- a-SiO2 (4.1 OH/nm²), reaction O-H* + Ru(tmm)(CO)3 → O-Ru(CO)3(tmm·H)* (Ru(tmm)(CO)3 = tricarbonyl(trimethylenemethane)ruthenium) at a full inhibitor layer of (dimethylamino)trimethylsilane (bound by SiMe3(NMe2) + H* → SiC3H9* + C2H7N; 2.8 per nm²), less one molecule per cell,, 1.45 nm² surface unit cell, gas-phase pressure of 10 Pa: transition-state theory on ωB97M-V//r2SCAN+rVV10 (remark: not checked against measurements; one patch of a glass that a learned potential made; the slab has a lower form; with estimated vibrations) Arrhenius activation energy E_a with the adsorbed state as initial state, T = 250 °C 1.60 eV, log10 of the first-order rate constant for reaction of the adsorbed species, in s⁻¹, at 250 °C -3.5, log k_b (base 10, backward reaction, s⁻¹) at 250 °C 0.9, log10 of the site-normalised forward rate (s⁻¹) at 250 °C, reverse step neglected -11.0